DFT results

| compound | symmetry | theory | result |
|---|---|---|---|
| MgHf2Au6 | C2/m | r²SCAN | unscreened free-electron (Drude) plasma energy 3.96 eV; smallest principal Drude plasma energy ħω_p 3.24 eV; position of the lowest plasmon resonance 11.49 eV; solar absorptance αs (opaque) 47 %; light transmittance τv of a 10 nm layer 26 %; hyperbolic spectral bandwidth Δ(ħω) 0.00 eV |
| Ag2PdSn | F-43m | r²SCAN | unscreened free-electron (Drude) plasma energy 7.44 eV; position of the lowest plasmon resonance 2.15 eV; width of the transparency window above the plasmon 0.00 eV; −Re(ε)/Im(ε) at a wavelength of 633 nm 2.8; solar absorptance αs (opaque) 28 %; light transmittance τv of a 10 nm layer 63 % |
| Y8P3OS4 | R-3m | r²SCAN | unscreened free-electron (Drude) plasma energy 3.98 eV; smallest principal Drude plasma energy ħω_p 3.59 eV; position of the lowest plasmon resonance 2.17 eV; width of the transparency window above the plasmon 0.00 eV; −Re(ε)/Im(ε) at a wavelength of 633 nm 1.1; solar absorptance αs (opaque) 44 % |
| Hf6CuZn5 | Immm | r²SCAN | unscreened free-electron (Drude) plasma energy 3.13 eV; smallest principal Drude plasma energy ħω_p 2.95 eV; position of the lowest plasmon resonance 15.10 eV; solar absorptance αs (opaque) 45 %; light transmittance τv of a 10 nm layer 20 %; hyperbolic spectral bandwidth Δ(ħω) 0.00 eV |
| Sr4Ti3TaO12 | Im-3m | r2SCAN+U | unscreened free-electron (Drude) plasma energy 2.40 eV; position of the lowest plasmon resonance 1.12 eV; width of the transparency window above the plasmon 2.71 eV; solar absorptance αs (opaque) 79 %; light transmittance τv of a 10 nm layer 96 %; average interband ε₂ between 800 and 2500 nm 0.08 |
| Ca6Bi2ON | Fm-3m | r²SCAN | unscreened free-electron (Drude) plasma energy 2.78 eV; position of the lowest plasmon resonance 6.94 eV; solar absorptance αs (opaque) 71 %; light transmittance τv of a 10 nm layer 77 %; average interband ε₂ between 800 and 2500 nm 6.3 |
| La3IrIn3Ge2 | P-62m | r²SCAN | unscreened free-electron (Drude) plasma energy 2.37 eV; smallest principal Drude plasma energy ħω_p 2.03 eV; position of the lowest plasmon resonance 13.18 eV; solar absorptance αs (opaque) 49 %; light transmittance τv of a 10 nm layer 21 %; hyperbolic spectral bandwidth Δ(ħω) 0.00 eV |
| Hf4InSnB2 | P-6m2 | r²SCAN | unscreened free-electron (Drude) plasma energy 4.15 eV; smallest principal Drude plasma energy ħω_p 1.48 eV; position of the lowest plasmon resonance 16.05 eV; solar absorptance αs (opaque) 47 %; light transmittance τv of a 10 nm layer 32 %; hyperbolic spectral bandwidth Δ(ħω) 0.00 eV |